As3 Ni4 Rb1 in P4/mmm was studied in PBEsol, where its mass density equals 6.43 g/cm3, its energy above the convex hull of competing phases equals 43 meV atom⁻¹ and its total DOS at the Fermi energy equals 0.63 per eV per atom.

Within r2SCAN, tetragonal Nb5Ge3 is found to have a mass density of 8.50 g/cm3, an energy above the convex hull of competing phases of 13 meV atom⁻¹, an E_coh of 6.02 eV atom⁻¹ and a total DOS at the Fermi energy of 0.45 per eV per atom. When it is measured, the density is 8.55 g/cm³ (W5Si3 type, X-ray density).

Within r2SCAN, B1 Fe6 P1 in C2 is found to have a mass density of 7.33 g/cm3, an energy above the convex hull of competing phases of 21 meV atom⁻¹, an E_coh of 4.90 eV atom⁻¹ and a total DOS at the Fermi energy of 0.53 per eV per atom.

Within r2SCAN, fcc yttrium in Fm-3m is found to have a mass density of 4.45 g/cm3, an energy above the convex hull of competing phases of 87 meV atom⁻¹, an E_coh of 4.03 eV atom⁻¹ and a total DOS at the Fermi energy of 1.64 per eV per atom. Experiment gives Y (P63/mmc) a density of 4.48 g/cm³ and a cohesive energy of 4.47 eV per atom (heat of atomization).

Sr4In3 in C2/c was studied in r2SCAN, where its mass density equals 4.23 g/cm3, its energy above the convex hull of competing phases equals 55 meV atom⁻¹, its E_coh equals 2.51 eV atom⁻¹ and its total DOS at the Fermi energy equals 0.56 per eV per atom.

La2Te in I4/mmm was studied in PBEsol, where its mass density equals 7.35 g/cm3, its energy above the convex hull of competing phases equals -15 meV atom⁻¹ and its total DOS at the Fermi energy equals 0.97 per eV per atom.

Within r2SCAN+U, Ca1 Fe1 O6 Te1 in C2 is found to have a mass density of 4.66 g/cm3 and an energy above the convex hull of competing phases of 33 meV atom⁻¹.

Bi2 Mg1 Sr1 in I4/mmm was studied in r2SCAN+rVV10, where its mass density equals 6.97 g/cm3, its energy above the convex hull of competing phases equals 11 meV atom⁻¹, its E_coh equals 2.93 eV atom⁻¹ and its total DOS at the Fermi energy equals 0.21 per eV per atom.